Calculated properties

La2BiAs in P63/mmc / r²SCAN+rVV10 / absorption of a small sphere in water (400 to 700 nm): 11 μm²/μm³ / absorption of a small sphere in water (700 to 1350 nm): 4.5 μm²/μm³
PrZn2 in No. 74 / r2SCAN / absorption of a small sphere in water (400 to 700 nm): 20 μm²/μm³ / absorption of a small sphere in water (700 to 1350 nm): 5.5 μm²/μm³
Y2Al2Ge2C in I4/mmm / r2SCAN / absorption of a small sphere in water (400 to 700 nm): 14 μm²/μm³ / absorption of a small sphere in water (700 to 1350 nm): 4.4 μm²/μm³
CaNiAs in I41md / r2SCAN / absorption of a small sphere in water (400 to 700 nm): 32 μm²/μm³ / absorption of a small sphere in water (700 to 1350 nm): 7.9 μm²/μm³
(O2)Zn2F5 in No. 65 / r2SCAN / absorption of a small sphere in water (400 to 700 nm): 10 μm²/μm³ / absorption of a small sphere in water (700 to 1350 nm): 7.6 μm²/μm³
Sr2Pd2Pt2P3 in No. 119 / r2SCAN / absorption of a small sphere in water (400 to 700 nm): 19 μm²/μm³ / absorption of a small sphere in water (700 to 1350 nm): 7.5 μm²/μm³
Zr6AlN in No. 148 / r2SCAN / absorption of a small sphere in water (400 to 700 nm): 14 μm²/μm³ / absorption of a small sphere in water (700 to 1350 nm): 5.0 μm²/μm³
LaBi2O4Se in No. 123 / r2SCAN / absorption of a small sphere in water (400 to 700 nm): 3.9 μm²/μm³ / absorption of a small sphere in water (700 to 1350 nm): 10 μm²/μm³
MgRu6As4 in No. 187 / r2SCAN / absorption of a small sphere in water (400 to 700 nm): 14 μm²/μm³ / absorption of a small sphere in water (700 to 1350 nm): 4.6 μm²/μm³
Mg2CuZn in No. 63 / r2SCAN / absorption of a small sphere in water (400 to 700 nm): 8.7 μm²/μm³ / absorption of a small sphere in water (700 to 1350 nm): 2.1 μm²/μm³
HgSb2 in No. 63 / r²SCAN+rVV10 / absorption of a small sphere in water (400 to 700 nm): 7.5 μm²/μm³ / absorption of a small sphere in water (700 to 1350 nm): 2.2 μm²/μm³
Pd5InAl4 in No. 123 / r2SCAN / absorption of a small sphere in water (400 to 700 nm): 32 μm²/μm³ / absorption of a small sphere in water (700 to 1350 nm): 1.7 μm²/μm³
CrSn2 in No. 70 / r2SCAN / absorption of a small sphere in water (400 to 700 nm): 11 μm²/μm³ / absorption of a small sphere in water (700 to 1350 nm): 3.5 μm²/μm³
BaPdPtAl in No. 160 / r2SCAN / absorption of a small sphere in water (400 to 700 nm): 24 μm²/μm³ / absorption of a small sphere in water (700 to 1350 nm): 5.5 μm²/μm³
ReIr3 in No. 194 / r2SCAN / absorption of a small sphere in water (400 to 700 nm): 6.9 μm²/μm³ / absorption of a small sphere in water (700 to 1350 nm): 4.0 μm²/μm³
ZrTi5N4 in C2/m / r2SCAN / absorption of a small sphere in water (400 to 700 nm): 18 μm²/μm³ / absorption of a small sphere in water (700 to 1350 nm): 4.8 μm²/μm³